DFT results

[G0W0@r²SCAN] pyrite-type SiP2 in Pa-3, start: r²SCAN: G0W0 electron lifetime at 2 eV = 15.5 fs, electron inelastic mean free path λ at 2 eV in the G0W0 approximation = 8.4 nm, inelastic lifetime τ of 2 eV holes in the G0W0 approximation = 13.2 fs, inelastic mean free path (IMFP) of 2 eV holes from G₀W₀ = 6.1 nm, electron inelastic mean free path λ at 5 eV in the G0W0 approximation = 2.5 nm
[G0W0@r²SCAN] Ca3WN3 in Cmcm, start: r²SCAN: G0W0 electron lifetime at 2 eV = 1.7 fs, electron inelastic mean free path λ at 2 eV in the G0W0 approximation = 0.6 nm, electron inelastic mean free path λ at 5 eV in the G0W0 approximation = 0.3 nm
[G0W0@r²SCAN] Cu5 Te4 in Pmm2, start: r²SCAN: G0W0 electron lifetime at 2 eV = 17.1 fs, electron inelastic mean free path λ at 2 eV in the G0W0 approximation = 7.3 nm, inelastic lifetime τ of 2 eV holes in the G0W0 approximation = 4.3 fs, inelastic mean free path (IMFP) of 2 eV holes from G₀W₀ = 0.6 nm, electron inelastic mean free path λ at 5 eV in the G0W0 approximation = 1.2 nm
[G0W0@r²SCAN] B2 Be1 Ta2 in P4/mbm: G0W0 electron lifetime at 2 eV = 6.5 fs, electron inelastic mean free path λ at 2 eV in the G0W0 approximation = 3.7 nm, electron inelastic mean free path λ at 5 eV in the G0W0 approximation = 1.0 nm, inelastic lifetime τ of 2 eV holes in the G0W0 approximation = 8.8 fs, inelastic mean free path (IMFP) of 2 eV holes from G₀W₀ = 3.6 nm